DFT results

compound  space group  system  method  result
Sb2 Ti1  -  (101) film, ca. 11 Å thick, outermost antimony exchanged for lead  r2SCAN  work function φ 3.99 eV
(11-20) trigonal Cd2 S3 Zn1 surface  P3m1, trigonal  slab thickness = 6.1 Å  PBE  γ_surf 0.36 J m⁻²
(11-20) trigonal Al1 In2 Sb3 surface  P3m1, trigonal  slab thickness = 9.1 Å  PBEsol  γ_surf 0.47 J m⁻²
(100) monoclinic Ge2 Si4 W3 surface  C2/m, monoclinic  slab thickness = 5.9 Å  LDA  γ_surf 2.57 J m⁻²
trigonal ordered PbGe2.5Si2.5  P3m1, trigonal  V_Ge (q = 0) (site 3 of 5), simulation box of 36 atoms  PBEsol  DOS within ~0.4 eV of E_F 0.244 states/eV per atom
tetragonal GeO2  -  V_O (q = 0), -0.5% biaxial strain in the (001) plane, 24-atom supercell  PBEsol  average outward relaxation of the first-neighbor shell around the defect -0.057 Å; largest displacement of a host atom 0.106 Å
monoclinic Ba2 O6 Pb1 Sn1  C2/m, monoclinic  -  PBE  cell parameter a 10.46 Å; unit cell dimension b 6.030 Å; c 6.089 Å
monoclinic Al1 Ga2 O12 Tl3 Zn3  Cm, monoclinic  -  WC  electron effective mass 0.14 m_e